| Compound | Case | Method | Remark | ¹¹⁵In NQCC (C_Q) [MHz] | Asymmetry η_Q of the quadrupole coupling tensor |
|---|---|---|---|---|---|
| non-crystalline InGaZnO4 | In atom (neighbours O at 2.06, 2.09, 2.12 and 2.22 Å; H at 1.82 Å; nearest metal In at 3.20 Å; 1.82 Å from the defect) at an O vacancy holding two H (charge 0; as one H on metal and a hydroxyl; the missing O was bonded to 3 In; nearest metals In at 2.0 Å, In at 2.1 Å, In at 2.3 Å, Zn at 3.0 Å and Zn at 3.2 Å) | LAK on r2SCAN geometries | such values missed their lab check, which had only other elements; a learned potential made the glass; it may ionize in a larger cell; includes a lasting rearrangement of the glass | -101 | 0.68 |